Computed values

formula & space group & method & result \\
\hline
Po2Se & P63mc & r²SCAN+rVV10 shifted to the HSE06 gap & static index of refraction (electronic only) 5.55; ε∞ 30.9; refractive index n (λ = 589 nm) 6.73; birefringence in the long-wavelength limit 0.036; refractive-index anisotropy at 589 nm 0.090; direct absorption onset at α = 1 μm⁻¹ 1.00 eV \\
YPuS3 & Pnma & r2SCAN & mean atomic volume 22.2 Å3/atom \\